Relaxed structures from a DFT study of interstitial Ru at the 90° Shockley partial in Si (Fd-3m)

They can include metastable forms and reference structures, such as a clean host or a free molecule. Learned potentials proposed many of the starting structures, and made any amorphous part.

The defect in the dipole's cell (RuSi576, charge -1, net moment 1 μB), relaxed in r2SCAN:
577
Lattice="18.8602 -18.9094 0.0129 21.0645 18.9094 -0.0214 0 0 15.3992" pbc="T T T"
Si 19.635 -16.154 0.021
Si 21.823 -15.355 0.022
Si 15.066 -12.996 0.019
Si 21.73 -13.001 0.017
Si 17.287 -12.204 0.021
Si 23.914 -12.177 0.015
Si 10.548 -9.865 0.023
Si 17.259 -9.838 0.016
Si 23.883 -9.84 0.01
Si 19.484 -9.055 0.014
Si 19.519 -6.694 0.014
Si 26.092 -6.736 0
Si 28.297 -5.994 0.025
Si 8.256 -5.883 0.015
Si 15.07 -5.895 0.009
Si 21.748 -5.908 0.009
Si 28.302 -3.669 0.034
Si 8.183 -3.511 0.003
Si 15.172 -3.529 0.008
Si 21.865 -3.549 0.007
Si 3.673 -2.758 0.023
Si 17.447 -2.756 0.008
Si 30.373 -2.641 0.034
Si 17.755 -0.407 0.018
Si 1.081 0.394 0.03
Si 19.999 0.394 0.003
Si 20.272 2.745 0.012
Si 27.046 2.683 0.008
Si 34.002 2.713 0.018
Si 7.34 2.788 0.005
Si 13.748 2.893 0.019
Si 29.349 3.423 0.047
Si 22.524 3.536 0.015
Si 36.214 3.548 0.008
Si 15.956 3.607 0.01
Si 29.365 5.822 0.03
Si 16.014 5.944 0.01
Si 22.623 5.896 0.011
Si 31.607 6.644 0.008
Si 18.226 6.711 0.006
Si 24.867 6.675 0.019
Si 24.891 9.043 0.011
Si 11.638 9.061 -0.01
Si 18.243 9.058 0.005
Si 13.836 9.845 0.021
Si 20.451 9.848 0.002
Si 27.126 9.829 0.019
Si 13.799 12.183 0.045
Si 20.413 12.205 -0.003
Si 27.099 12.205 0.005
Si 16.002 12.948 -0.015
Si 22.623 12.994 -0.002
Si 22.528 15.353 -0.006
Si 18.087 16.136 -0.014
Si 3.346 -0.399 0.083
Si 7.63 0.426 0.076
Si 13.354 0.611 0.267
Si 31.316 -0.502 1.032
Si 11.139 0.614 1.258
Si 33.517 -0.589 1.737
Si 11.72 -3.424 1.81
Si 10.581 2.865 1.763
Si 16.319 -16.144 1.944
Si 18.52 -15.348 1.947
Si 18.418 -12.992 1.943
Si 25.023 -12.963 1.926
Si 13.897 -12.249 1.945
Si 20.624 -12.205 1.941
Si 13.893 -9.858 1.935
Si 20.588 -9.851 1.937
Si 27.184 -9.821 1.907
Si 16.132 -9.06 1.944
Si 22.794 -9.058 1.938
Si 29.405 -9.097 1.929
Si 9.429 -9.039 1.948
Si 29.394 -6.778 1.931
Si 16.168 -6.684 1.945
Si 22.817 -6.711 1.937
Si 9.433 -6.635 1.935
Si 18.416 -5.906 1.94
Si 25.028 -5.941 1.93
Si 11.686 -5.822 1.874
Si 25.104 -3.597 1.942
Si 18.527 -3.542 1.942
Si 33.718 -2.911 1.92
Si 20.782 -2.753 1.93
Si 14.059 -2.701 1.912
Si 21.081 -0.402 1.916
Si 23.369 0.374 1.86
Si 37.712 0.405 1.908
Si 23.638 2.73 1.926
Si 4.074 2.758 1.938
Si 16.973 2.755 1.938
Si 32.735 3.395 1.945
Si 19.2 3.544 1.937
Si 25.925 3.495 1.936
Si 6.226 3.604 1.909
Si 12.715 3.728 1.924
Si 32.722 5.809 1.932
Si 19.299 5.9 1.931
Si 25.991 5.87 1.939
Si 12.735 6.035 1.931
Si 14.947 6.746 1.934
Si 21.524 6.694 1.932
Si 8.341 6.766 1.865
Si 28.264 9.032 1.943
Si 14.944 9.076 1.937
Si 21.553 9.055 1.929
Si 23.778 9.846 1.932
Si 17.146 9.851 1.928
Si 17.105 12.194 1.921
Si 23.75 12.211 1.927
Si 19.299 12.989 1.921
Si 25.973 13.01 1.93
Si 19.2 15.341 1.91
Si 21.387 16.142 1.917
Si 21.081 18.502 1.925
Si 31.554 -5.911 1.972
Si 4.829 -3.534 1.951
Si 31.475 -3.542 1.957
Si 27.305 -2.841 1.97
Si 7.054 -2.707 1.96
Si 27.604 -0.497 1.957
Si 14.537 -0.374 2.012
Si 4.477 0.412 2.005
Si 16.756 0.401 1.963
Si 28.252 6.635 1.965
Si 6.79 -0.341 2.111
Si 30.381 2.699 2.069
Si 29.794 0.43 2.45
Si 11.239 -0.343 3.467
Si 34.34 0.37 3.739
Si 9.469 3.68 3.698
Si 26.085 -9.078 3.842
Si 12.792 -6.628 3.83
Si 10.659 -2.648 3.758
Si 24.317 -0.412 3.838
Si 36.616 -0.41 3.804
Si 26.543 0.359 3.834
Si 33.999 2.726 3.842
Si 13.69 2.78 3.829
Si 22.532 3.534 3.848
Si 36.219 3.543 3.844
Si 9.45 6.004 3.766
Si 18.234 9.038 3.848
Si 20.406 12.194 3.846
Si 22.614 12.985 3.849
Si 22.513 15.341 3.842
Si 18.094 16.142 3.834
Si 19.643 -16.148 3.873
Si 21.83 -15.346 3.874
Si 15.068 -13.002 3.865
Si 21.731 -12.996 3.866
Si 17.29 -12.21 3.867
Si 23.923 -12.2 3.861
Si 10.546 -9.864 3.87
Si 23.886 -9.858 3.859
Si 17.261 -9.846 3.864
Si 19.485 -9.061 3.863
Si 12.775 -9.027 3.853
Si 26.086 -6.753 3.854
Si 19.517 -6.701 3.862
Si 28.302 -6.05 3.857
Si 15.055 -5.868 3.868
Si 21.74 -5.909 3.861
Si 8.319 -5.801 3.869
Si 28.314 -3.744 3.869
Si 21.842 -3.552 3.861
Si 34.799 -3.618 3.869
Si 15.132 -3.491 3.873
Si 8.307 -3.387 3.859
Si 3.649 -2.767 3.867
Si 24.065 -2.767 3.859
Si 17.427 -2.742 3.869
Si 3.331 -0.406 3.874
Si 17.736 -0.392 3.922
Si 1.099 0.403 3.85
Si 13.438 0.423 3.905
Si 20.011 0.393 3.871
Si 20.28 2.746 3.859
Si 26.999 2.7 3.895
Si 7.295 2.889 3.86
Si 15.907 3.553 3.858
Si 15.994 5.905 3.855
Si 22.631 5.9 3.852
Si 29.347 5.853 3.935
Si 31.606 6.644 3.864
Si 18.209 6.687 3.854
Si 24.875 6.688 3.856
Si 11.644 6.768 3.853
Si 11.636 9.087 3.857
Si 24.906 9.063 3.854
Si 13.841 9.849 3.855
Si 20.442 9.837 3.853
Si 27.145 9.867 3.859
Si 13.809 12.184 3.859
Si 27.14 12.257 3.851
Si 16.007 12.953 3.857
Si 30.436 -2.835 3.982
Si 29.32 3.468 4.004
Si 7.702 0.599 4.128
Si 29.862 -0.605 4.588
Si 9.908 0.604 5.127
Si 27.682 -0.621 5.606
Si 10.447 2.847 5.63
Si 11.711 -3.432 5.744
Si 33.434 -0.43 5.714
Si 37.719 0.4 5.729
Si 8.355 6.741 5.717
Si 16.302 -16.152 5.795
Si 18.509 -15.356 5.799
Si 18.412 -12.998 5.796
Si 25.021 -12.95 5.799
Si 13.941 -12.202 5.79
Si 20.62 -12.21 5.793
Si 20.584 -9.855 5.791
Si 13.914 -9.827 5.777
Si 27.192 -9.836 5.761
Si 22.791 -9.066 5.783
Si 29.398 -9.073 5.793
Si 9.426 -9.041 5.796
Si 16.148 -9.046 5.787
Si 29.392 -6.752 5.8
Si 16.179 -6.679 5.784
Si 22.811 -6.72 5.786
Si 9.431 -6.642 5.791
Si 25.02 -5.953 5.779
Si 31.593 -5.996 5.817
Si 18.422 -5.905 5.786
Si 11.68 -5.829 5.768
Si 31.559 -3.674 5.842
Si 4.81 -3.55 5.785
Si 25.079 -3.619 5.785
Si 18.53 -3.546 5.786
Si 27.286 -2.908 5.778
Si 20.778 -2.753 5.787
Si 33.692 -2.798 5.773
Si 7.022 -2.71 5.776
Si 14.022 -2.694 5.822
Si 21.066 -0.402 5.796
Si 4.312 0.404 5.829
Si 23.302 0.4 5.776
Si 4.076 2.769 5.788
Si 16.96 2.752 5.788
Si 23.603 2.75 5.789
Si 19.197 3.536 5.782
Si 25.877 3.525 5.793
Si 32.862 3.518 5.797
Si 6.234 3.625 5.804
Si 12.662 3.578 5.756
Si 12.705 5.922 5.761
Si 19.296 5.897 5.781
Si 25.97 5.895 5.791
Si 32.784 5.89 5.783
Si 14.914 6.701 5.774
Si 21.525 6.684 5.78
Si 28.218 6.691 5.82
Si 14.929 9.043 5.774
Si 21.551 9.047 5.777
Si 28.249 9.069 5.797
Si 17.141 9.814 5.774
Si 23.776 9.835 5.781
Si 17.112 12.155 5.767
Si 23.742 12.2 5.774
Si 19.298 12.985 5.769
Si 25.964 12.996 5.775
Si 19.208 15.342 5.76
Si 21.397 16.144 5.768
Si 21.113 18.509 5.757
Si 6.523 -0.376 5.889
Si 16.606 0.408 5.851
Si 30.639 2.693 5.891
Si 14.279 -0.334 5.951
Si 31.259 0.383 6.135
Si 9.815 -0.374 7.314
Si 10.407 -2.682 7.601
Si 26.736 0.334 7.586
Si 34.508 0.365 7.623
Si 9.465 3.669 7.59
Si 9.442 5.991 7.642
Si 19.638 -16.152 7.726
Si 21.826 -15.351 7.725
Si 15.069 -12.997 7.721
Si 21.735 -12.994 7.718
Si 17.29 -12.203 7.722
Si 23.92 -12.166 7.716
Si 10.546 -9.86 7.723
Si 17.259 -9.838 7.718
Si 23.895 -9.825 7.711
Si 19.484 -9.054 7.716
Si 12.782 -9.049 7.703
Si 26.103 -9.045 7.686
Si 12.813 -6.664 7.68
Si 19.516 -6.693 7.716
Si 26.123 -6.706 7.701
Si 8.255 -5.882 7.716
Si 15.069 -5.894 7.711
Si 21.743 -5.905 7.712
Si 28.336 -5.942 7.721
Si 28.379 -3.596 7.73
Si 34.806 -3.634 7.672
Si 8.182 -3.509 7.703
Si 15.169 -3.528 7.71
Si 21.851 -3.545 7.715
Si 3.67 -2.759 7.726
Si 17.443 -2.754 7.712
Si 24.084 -2.757 7.707
Si 17.755 -0.405 7.724
Si 24.434 -0.411 7.652
Si 36.719 -0.411 7.671
Si 1.078 0.394 7.747
Si 20 0.395 7.714
Si 20.267 2.746 7.714
Si 27.021 2.695 7.683
Si 34.015 2.705 7.722
Si 7.339 2.786 7.705
Si 13.75 2.892 7.719
Si 22.517 3.537 7.718
Si 29.329 3.451 7.739
Si 36.223 3.547 7.712
Si 15.957 3.611 7.709
Si 29.355 5.845 7.719
Si 16.012 5.95 7.707
Si 22.618 5.898 7.713
Si 31.606 6.649 7.706
Si 11.647 6.729 7.681
Si 18.226 6.71 7.707
Si 24.862 6.675 7.72
Si 11.644 9.049 7.684
Si 24.889 9.044 7.712
Si 18.241 9.057 7.707
Si 13.85 9.812 7.706
Si 20.45 9.847 7.703
Si 27.12 9.84 7.723
Si 13.827 12.14 7.721
Si 20.411 12.204 7.699
Si 27.095 12.212 7.708
Si 16.016 12.939 7.682
Si 22.621 12.994 7.701
Si 22.524 15.352 7.699
Si 18.101 16.133 7.683
Si 30.596 -2.866 7.809
Si 3.344 -0.4 7.792
Si 7.63 0.425 7.776
Si 13.358 0.61 7.967
Si 31.162 -0.621 8.267
Si 11.142 0.613 8.957
Si 33.318 -0.611 9.378
Si 11.72 -3.423 9.511
Si 10.582 2.863 9.462
Si 18.418 -12.992 9.644
Si 25.022 -12.966 9.625
Si 13.893 -12.254 9.644
Si 20.625 -12.201 9.641
Si 13.89 -9.861 9.635
Si 20.594 -9.845 9.637
Si 27.184 -9.831 9.605
Si 16.13 -9.062 9.644
Si 29.403 -9.114 9.619
Si 9.428 -9.039 9.649
Si 22.802 -9.046 9.637
Si 29.399 -6.8 9.621
Si 16.166 -6.685 9.646
Si 22.833 -6.695 9.635
Si 9.432 -6.635 9.636
Si 18.413 -5.907 9.642
Si 25.048 -5.912 9.626
Si 11.685 -5.822 9.574
Si 25.145 -3.559 9.63
Si 18.52 -3.542 9.646
Si 33.751 -2.901 9.615
Si 20.772 -2.752 9.638
Si 14.059 -2.7 9.614
Si 21.076 -0.402 9.637
Si 27.593 -0.42 9.615
Si 23.359 0.381 9.606
Si 37.68 0.395 9.637
Si 23.632 2.734 9.632
Si 4.074 2.757 9.639
Si 16.972 2.76 9.641
Si 32.729 3.387 9.633
Si 19.201 3.544 9.642
Si 25.923 3.482 9.639
Si 6.226 3.602 9.609
Si 12.716 3.726 9.623
Si 32.718 5.803 9.627
Si 19.298 5.9 9.635
Si 25.99 5.862 9.635
Si 12.736 6.032 9.631
Si 14.948 6.745 9.636
Si 21.523 6.693 9.637
Si 8.34 6.758 9.562
Si 28.262 9.035 9.642
Si 14.945 9.075 9.644
Si 21.551 9.054 9.632
Si 23.777 9.843 9.634
Si 17.146 9.85 9.631
Si 17.102 12.194 9.63
Si 23.748 12.209 9.629
Si 19.296 12.989 9.626
Si 25.971 13.011 9.634
Si 19.192 15.34 9.62
Si 21.38 16.141 9.622
Si 21.061 18.5 9.639
Si 16.316 -16.15 9.651
Si 18.518 -15.349 9.65
Si 31.598 -6.052 9.681
Si 31.598 -3.743 9.71
Si 4.827 -3.534 9.654
Si 27.362 -2.786 9.659
Si 7.053 -2.708 9.661
Si 14.539 -0.373 9.716
Si 4.48 0.411 9.707
Si 16.758 0.404 9.669
Si 30.378 2.667 9.711
Si 28.247 6.637 9.663
Si 6.792 -0.341 9.812
Si 29.804 0.36 9.822
Si 11.239 -0.343 11.167
Si 34.18 0.316 11.434
Si 9.47 3.678 11.397
Si 26.085 -9.08 11.537
Si 26.091 -6.755 11.545
Si 12.791 -6.631 11.53
Si 28.307 -6.062 11.538
Si 28.352 -3.76 11.541
Si 24.081 -2.756 11.549
Si 10.658 -2.648 11.459
Si 36.518 -0.42 11.508
Si 1.099 0.402 11.55
Si 33.968 2.692 11.537
Si 13.689 2.782 11.531
Si 36.194 3.524 11.541
Si 9.45 6.002 11.465
Si 22.509 15.34 11.544
Si 18.081 16.145 11.545
Si 19.643 -16.149 11.574
Si 21.829 -15.347 11.574
Si 15.055 -13.017 11.564
Si 21.73 -12.997 11.566
Si 17.28 -12.218 11.566
Si 23.922 -12.201 11.559
Si 10.545 -9.871 11.569
Si 17.258 -9.852 11.563
Si 23.886 -9.859 11.556
Si 19.483 -9.063 11.561
Si 12.773 -9.031 11.552
Si 19.521 -6.702 11.56
Si 15.053 -5.869 11.569
Si 21.745 -5.906 11.558
Si 8.319 -5.804 11.57
Si 34.784 -3.604 11.591
Si 15.13 -3.492 11.575
Si 21.855 -3.548 11.555
Si 8.308 -3.389 11.559
Si 30.508 -2.931 11.616
Si 3.647 -2.768 11.569
Si 17.425 -2.741 11.572
Si 3.331 -0.408 11.574
Si 17.738 -0.392 11.631
Si 24.382 -0.407 11.563
Si 26.634 0.344 11.615
Si 13.437 0.424 11.606
Si 20.015 0.393 11.59
Si 20.284 2.745 11.564
Si 27 2.69 11.6
Si 7.296 2.888 11.559
Si 22.538 3.531 11.562
Si 15.905 3.557 11.562
Si 29.353 5.825 11.612
Si 15.991 5.91 11.561
Si 22.633 5.897 11.557
Si 31.604 6.634 11.561
Si 18.208 6.689 11.557
Si 24.881 6.677 11.559
Si 11.643 6.766 11.552
Si 18.231 9.04 11.553
Si 11.634 9.084 11.556
Si 24.908 9.055 11.554
Si 13.845 9.83 11.579
Si 20.44 9.837 11.556
Si 27.147 9.86 11.562
Si 13.815 12.156 11.612
Si 20.403 12.194 11.55
Si 27.141 12.252 11.552
Si 15.999 12.962 11.564
Si 22.612 12.983 11.551
Si 29.319 3.433 11.671
Si 7.706 0.598 11.828
Si 30.037 -0.664 11.892
Si 9.91 0.605 12.828
Si 28.034 -0.687 13.235
Si 10.447 2.849 13.331
Si 11.71 -3.434 13.444
Si 27.326 -2.914 13.443
Si 37.693 0.394 13.401
Si 8.354 6.741 13.414
Si 21.097 18.507 13.444
Si 16.292 -16.156 13.49
Si 18.5 -15.36 13.496
Si 18.407 -13.001 13.494
Si 25.02 -12.951 13.498
Si 13.928 -12.213 13.489
Si 20.616 -12.212 13.491
Si 20.583 -9.856 13.488
Si 13.91 -9.835 13.475
Si 27.188 -9.838 13.459
Si 16.145 -9.051 13.485
Si 22.791 -9.066 13.48
Si 29.394 -9.074 13.489
Si 9.427 -9.048 13.496
Si 29.379 -6.755 13.499
Si 16.18 -6.683 13.482
Si 22.818 -6.719 13.481
Si 9.432 -6.646 13.491
Si 31.565 -5.959 13.543
Si 18.424 -5.907 13.484
Si 25.028 -5.949 13.469
Si 11.679 -5.831 13.468
Si 4.812 -3.552 13.484
Si 25.11 -3.613 13.458
Si 18.538 -3.547 13.483
Si 20.789 -2.754 13.484
Si 33.648 -2.785 13.493
Si 7.023 -2.711 13.475
Si 14.02 -2.695 13.523
Si 21.098 -0.406 13.504
Si 33.276 -0.43 13.477
Si 4.317 0.405 13.524
Si 23.352 0.384 13.496
Si 23.623 2.739 13.496
Si 4.077 2.768 13.486
Si 16.96 2.751 13.489
Si 19.197 3.537 13.484
Si 25.897 3.514 13.509
Si 32.831 3.49 13.487
Si 6.235 3.624 13.503
Si 12.661 3.582 13.457
Si 12.703 5.927 13.464
Si 19.297 5.897 13.481
Si 25.98 5.884 13.496
Si 32.772 5.868 13.483
Si 14.912 6.702 13.486
Si 21.526 6.685 13.481
Si 28.234 6.661 13.517
Si 14.927 9.044 13.498
Si 21.552 9.046 13.478
Si 28.257 9.047 13.493
Si 17.136 9.82 13.477
Si 23.778 9.832 13.479
Si 17.106 12.162 13.472
Si 23.745 12.197 13.472
Si 19.293 12.988 13.472
Si 25.966 12.993 13.475
Si 19.201 15.345 13.466
Si 21.392 16.144 13.468
Si 31.501 -3.626 13.6
Si 6.526 -0.376 13.587
Si 16.6 0.408 13.552
Si 30.607 2.645 13.558
Si 14.275 -0.335 13.651
Si 30.999 0.291 13.773
Si 9.815 -0.374 15.014
Si 10.407 -2.682 15.3
Si 24.535 -0.444 15.347
Ru 29.332 -0.426 15.332
Si 26.868 0.321 15.313
Si 34.511 0.387 15.279
Si 9.465 3.673 15.291
Si 9.441 5.996 15.343
Si 12.783 -9.051 15.402
Si 26.086 -9.066 15.384
Si 12.814 -6.666 15.379
Si 34.786 -3.626 15.373
Si 24.108 -2.776 15.393
Si 36.719 -0.406 15.354
Si 11.645 6.739 15.383
